According to r2SCAN meta-GGA, antipolar orthorhombic (Pbca) ZrO2 with Gd on 6.25% of the cation sites and Nb on 6.25% of the cation sites (stress-free, one quasi-random Zr28Gd2Nb2O64 cell) (remark: not checked against measurements) has a shortest pseudocubic lattice parameter of 5.060 Å, a second-longest pseudocubic lattice parameter of 5.112 Å and a long-axis lattice parameter of the pseudocubic cell of 5.277 Å. According to ωB97M-V//ωB97X-D3(BJ), gaseous HfCl(NEt2) (name: chloro(diethylamido)hafnium) (remark: not checked against measurements; the spin-orbit correction may lower a closed shell slightly too much) has an adiabatic ionization energy (rearranged cation) of 6.16 eV.